PBEsol + Landauer transport gives the asymmetric 73° grain boundary (-1 0 4)/(2 0 1) in D022 Al3Ti (remark: the same calculation in r2SCAN missed its lab check on pure metals' clean boundaries; a form of nearly equal energy has another resistance) an AR of 2.11 fΩ m², a mean electron reflectivity seen from the (-1 0 4) grain of 51.1 %, a mean electron reflectivity seen from the (2 0 1) grain of 54.5 % and a Landauer conductance per unit area of 0.2504 ×10¹⁵ S/m². r2SCAN + Landauer transport gives the Σ31 (651)[-111] symmetric tilt grain boundary in CsCl-type RuAl (remark: this method missed its lab check on pure metals' clean boundaries) an AR of 0.585 fΩ m², a mean electron reflection probability of 44.4 % and a Landauer conductance per unit area of 0.7592 ×10¹⁵ S/m². LAK + Landauer transport predicts that the Σ59 (553)[1-10] symmetric tilt grain boundary in fcc Ag (remark: the same calculation in r2SCAN missed its lab check) has an AR of 0.198 fΩ m², a mean electron reflection probability of 14.7 % and a Landauer conductance per unit area of 0.7467 ×10¹⁵ S/m². PBEsol + Landauer transport gives the (10-19)[1-210] symmetric tilt grain boundary in hcp Ru (remark: the same calculation in r2SCAN missed its lab check) an AR of 0.717 fΩ m², a mean electron reflection probability of 55.0 % and a Landauer conductance per unit area of 0.7671 ×10¹⁵ S/m². r2SCAN + Landauer transport predicts that the Σ53 (950)[001] symmetric tilt grain boundary in bcc W (remark: this method missed its lab check; may not be converged) has an AR of 1.26 fΩ m², a mean electron reflection probability of 51.5 % and a Landauer conductance per unit area of 0.4101 ×10¹⁵ S/m². LAK + Landauer transport gives the rock-salt TiN(001) / L12 Al3Sc(111) junction (listed from the bottom up, matched at 10:3 surface cells, strained by up to 1.8%, close-packed rows parallel) (remark: the same calculation in r2SCAN missed its lab check on sharp joins of pure metals; an idealized interface) an AR of 2.88 fΩ m², an average interface reflection coefficient for electrons coming from the TiN below of 79.2 %, a R̄ for electrons incident from the upper Al3Sc of 56.4 % and a Landauer conductance per unit area of 0.2354 ×10¹⁵ S/m². r2SCAN + Landauer transport predicts that the Σ31 (7-32)[11-2] symmetric tilt grain boundary in rock-salt TiN (remark: this method missed its lab check on pure metals' clean boundaries; may not be converged) has an AR of 1.68 fΩ m², a mean electron reflection probability of 67.7 % and a Landauer conductance per unit area of 0.4025 ×10¹⁵ S/m². LAK + Landauer transport predicts that the Σ27 (115)[1-10] symmetric tilt grain boundary in CsCl-type NiAl (remark: the same calculation in r2SCAN missed its lab check on pure metals' clean boundaries) has an AR of 0.735 fΩ m², a mean electron reflection probability of 42.2 % and a Landauer conductance per unit area of 0.5736 ×10¹⁵ S/m².